Simulation summary

Within hybrid DFT (HSE06), the (001) surface of Mg2AuAlSe4 [I-42m] (ending in half a plane of Mg over 2 Se, from the bulk band edges) is found to have a valence band maximum below the vacuum level of 7.0 eV.
Within DFT (r2SCAN), the (101) surface of scheelite-type HfSiO4 [I41/a] (ending in O over Si, O, O and HfO, from the bulk band edges) is found to have a valence band maximum below the vacuum level of 8.5 eV.
Within hybrid DFT (HSE06), the (110) facet of Zn$_{3}$BeS$_{4}$ [P$\bar{4}$3m] (S-terminated, with 2 Zn beneath, from the bulk band edges) is found to have a valence band maximum below the vacuum level of 6.8 eV.
Within DFT (r2SCAN), the (001) surface of RbLiO [Pnma] (ending in Rb over O, from the bulk band edges) is found to have a valence band maximum below the vacuum level of 2.0 eV.
Within hybrid DFT (HSE06), the (0001) surface of Sr2Zn2Sb2O [P63/mmc] (ending in SrO over Zn, from the bulk band edges) is found to have a valence band maximum below the vacuum level of 2.2 eV.
The (001) facet of Cd$_{2}$Sn$_{2}$SbP$_{3}$ [C2] (terminated by half a plane of Sb, with Cd beneath, from the bulk band edges) was studied in r²SCAN+rVV10, where its valence band maximum below the vacuum level equals 4.6 eV.
The (110) facet of cavoite (CaV$_{3}$O$_{7}$) (O-terminated, with V beneath, from the bulk band edges) was studied in hybrid DFT (HSE06), where its valence band maximum below the vacuum level equals 6.8 eV.
The (110) facet of La$_{3}$Au$_{3}$Sb$_{4}$ [I$\bar{4}$3d] (terminated by half a plane of Sb, with LaAu beneath, from the bulk band edges) was studied in r²SCAN+rVV10, where its valence band maximum below the vacuum level equals 4.8 eV.
Within hybrid DFT (HSE06), the (11$\bar{2}$1) facet of CaMnTeO$_{6}$ [P312] (terminated by half a plane of O, with half a plane of CaO$_{2}$, half a plane of O and MnTe beneath, from the bulk band edges) is found to have a valence band maximum below the vacuum level of 8.7 eV.
The (010) facet of diopside-type CaMgGe$_{2}$O$_{6}$ (terminated by 2 O, with Ca beneath, from the bulk band edges) was studied in hybrid DFT (HSE06), where its valence band maximum below the vacuum level equals 8.5 eV.
The (100) surface of MgSO4 [Pnma] (ending in half a plane of Mg over 3 O, from the bulk band edges) was studied in hybrid DFT (HSE06), where its valence band maximum below the vacuum level equals 8.3 eV.
Within DFT (r2SCAN), the (110) surface of MgCdZn2S4 [I-42m] (ending in Zn2S2 over MgCdS2, from the bulk band edges) is found to have a valence band maximum below the vacuum level of 6.7 eV.
The (010) facet of Cu$_{2}$CdSnSeS$_{3}$ [Cm] (CuS-terminated, with CdSnSeS beneath, from the bulk band edges) was studied in DFT (r2SCAN), where its valence band maximum below the vacuum level equals 5.6 eV.
Within hybrid DFT (HSE06), the (001) facet of Sr$_{6}$Y$_{2}$Al$_{4}$O$_{15}$ [C2] (Sr-terminated, with O beneath, from the bulk band edges) is found to have a valence band maximum below the vacuum level of 5.5 eV.
The (11-1) surface of BaSeO3 [P21/m] (ending in O over SeO, from the bulk band edges) was studied in hybrid DFT (HSE06), where its valence band maximum below the vacuum level equals 6.6 eV.
Within r²SCAN+rVV10, the (10$\bar{2}$) facet of CuTe$_{2}$I [P2$_{1}$/c] (CuI-terminated, with Te beneath, from the bulk band edges) is found to have a valence band maximum below the vacuum level of 5.6 eV.
Within hybrid DFT (HSE06), the (130) facet of SrSnSiO$_{5}$ [C2/c] (terminated by 2 O, with O beneath, from the bulk band edges) is found to have a valence band maximum below the vacuum level of 7.9 eV.
Within hybrid DFT (HSE06), the (010) facet of orthorhombic tungstic oxide [Pbcn] (O-terminated, with WO beneath, from the bulk band edges) is found to have a valence band maximum below the vacuum level of 9.1 eV.
Within DFT (r2SCAN), the (100) facet of ordered Mg$_{0.25}$Zn$_{0.75}$F$_{2}$ [Cm] (F-terminated, with Zn and F beneath, from the bulk band edges) is found to have a valence band maximum below the vacuum level of 8.3 eV.
The (010) facet of Ba$_{2}$GeAs$_{2}$ [P2$_{1}$/c] (Ba-terminated, with Ba and 2 As beneath, from the bulk band edges) was studied in r²SCAN+rVV10, where its valence band maximum below the vacuum level equals 2.7 eV.
The (10-1) surface of Ba2MgO3 [C2/c] (ending in BaMg over BaO2, from the bulk band edges) was studied in hybrid DFT (HSE06), where its valence band maximum below the vacuum level equals 4.4 eV.
Within hybrid DFT (HSE06), the (0 1 0) surface plane of Ba2Cu(OH)6 [P2_1/c] (outermost layer H, subsurface a half-occupied layer of O4H2 and BaH, from the bulk band edges) is found to have a valence band maximum below the vacuum level of 5.2 eV.
The (110) facet of BaZrO$_{3}$ (BZO) [I4/mcm] (ZrO$_{2}$-terminated, with BaO beneath, from the bulk band edges) was studied in hybrid DFT (HSE06), where its valence band maximum below the vacuum level equals 6.3 eV.
Within hybrid DFT (HSE06), the (11-1) surface of CaBi2O4 [C2/c] (ending in O over Bi, BiO, 2 O, O and Bi, from the bulk band edges) is found to have a valence band maximum below the vacuum level of 6.0 eV.
Within hybrid DFT (HSE06), the (10$\bar{1}$0) facet of AlRhO$_{3}$ [P6$_{3}$/mmc] (AlO$_{2}$-terminated, with Rh$_{2}$O$_{2}$ beneath, from the bulk band edges) is found to have a valence band maximum below the vacuum level of 6.4 eV.
The (001) surface of GaAl3O6 [P-1] (ending in Al2O4 over GaAl, from the bulk band edges) was studied in DFT (r2SCAN), where its valence band maximum below the vacuum level equals 7.0 eV.
The (101) facet of BaLaCuS$_{3}$ [Pnma] (Ba-terminated, with S, S and S beneath, from the bulk band edges) was studied in DFT (r2SCAN), where its valence band maximum below the vacuum level equals 3.2 eV.
The (112) facet of Hf$_{3}$GeO$_{8}$ [I$\bar{4}$2m] (terminated by 2 O, with O beneath, from the bulk band edges) was studied in hybrid DFT (HSE06), where its valence band maximum below the vacuum level equals 8.6 eV.
The (20-1) surface of Bi6ZnO8(SO4)2 [C2] (ending in Bi over O, from the bulk band edges) was studied in DFT (r2SCAN), where its valence band maximum below the vacuum level equals 5.6 eV.
Within DFT (r2SCAN), the (001) facet of Mg$_{3}$Nb$_{2}$O$_{8}$ [Cmce] (terminated by half a plane of Mg$_{2}$O$_{2}$, with O, Nb, MgO$_{4}$, Nb, O and Mg$_{2}$O$_{2}$ beneath, from the bulk band edges) is found to have a valence band maximum below the vacuum level of 6.8 eV.
The (102) facet of Bi$_{2}$Cu$_{2}$O$_{2}$TeSe [P4mm] (O-terminated, with Cu and Te beneath, from the bulk band edges) was studied in DFT (r2SCAN), where its valence band maximum below the vacuum level equals 4.4 eV.
The (100) surface of C11H10Cl2CuIN2S2 [P-1] (ending in H (out of CH) over S (out of CS), C (out of CH), H (out of CH), H, C, S, C (out of CS), C, C (out of CH) and H, from the bulk band edges) was studied in r²SCAN+rVV10, where its valence band maximum below the vacuum level equals 3.9 eV.